DFT results

otherwise H-covered Si(001) with a (2×1) reconstruction, reaction BH2* + H* → BH* + H2(g) (elimination from an adsorbed fragment; the group's H leaves with the other site's H) at the two atoms of one dimer (Si-BH2 and Si-H), 2.36 nm² cell; transition-state theory on rev-vdW-DF2//r²SCAN+rVV10 (remark: not checked against measurements); log10 of k in 1/s for the activated step at a temperature of 400 °C -5.1; log10 of k in 1/s for the activated step at a temperature of 600 °C -0.9; log10 of k in 1/s for the activated step at a temperature of 800 °C 1.8; log10 of k in 1/s for the activated step at a temperature of 1000 °C 3.6
α-cristobalite SiO2(101) with 4.9 single silanols per nm², reaction O-Hf(C5H5)(NMe2)2* + H2O2 → O-Hf(C5H5)(NMe2)(OOH)* + HNMe2 (co-reactant's ligand exchange; following O-H* + HfCp(NMe2)3 → O-Hf(C5H5)(NMe2)2* + HNMe2; the grafted Hf is bonded to one O of the surface), 1.63 nm² cell; transition-state theory on HSE06-D3(BJ)//r²SCAN+rVV10 (remark: r2SCAN+rVV10 missed its lab check on barriers; a barrierless path may exist); log10 of the rate coefficient in s⁻¹ for crossing the barrier out of the adsorbed state at 300 °C 9.1; log10 of the rate coefficient in s⁻¹ for crossing the barrier out of the adsorbed state at 400 °C 9.5
otherwise H-covered Si(001) with a (2×1) reconstruction, reaction SiH2Cl2(g) → SiH2Cl* + Cl* (dissociative adsorption; SiH2Cl goes to the Ge atom and Cl to the Si atom) at the two atoms of one dimer (bare Si and bare Ge), 2.36 nm² cell; transition-state theory on r²SCAN+rVV10 (remark: this method missed its lab check on barriers); log10 of the rate coefficient in s⁻¹ for crossing the barrier out of the adsorbed state at 800 °C 11.2; log10 of the rate coefficient in s⁻¹ for crossing the barrier out of the adsorbed state at 1000 °C 11.3
otherwise hydrogen-terminated 4H-SiC(0001) surface with steps one bilayer high, reaction BH2* → BH* + H* (decomposition of an adsorbed fragment; the group's H moves to a surface C atom that is two bonds from its site) at two neighbouring atoms of a step's edge (C-BH2 and bare C), 2.62 nm² cell; transition-state theory on ωB97M-V//r²SCAN+rVV10 with a CCSD(T) cluster correction (remark: r2SCAN+rVV10 missed its lab check on barriers); log10 of k in 1/s for the activated step at a temperature of 1100 °C 9.0; log10 of k in 1/s for the activated step at a temperature of 1350 °C 9.6; log10 of k in 1/s for the activated step at a temperature of 1600 °C 10.0